Simulation summary

1. Pd2In [C2/m]: PBEsol electronic density of states near the Fermi level (within about 0.2 eV) 0.291 states/eV per atom, G_VRH 54.45 GPa, aggregate Young's modulus Y (VRH) 146.5 GPa, Poisson's ratio from the Hill-averaged bulk and shear moduli 0.345, aggregate compressional wave velocity VP 4.524 km/s, polycrystalline transverse sound velocity 2.201 km/s
2. intermetallic Ti5In(10-10) surface [P-62m, No. 189], 8.7 Å thick: HSE06 calculated bandgap 0.0 eV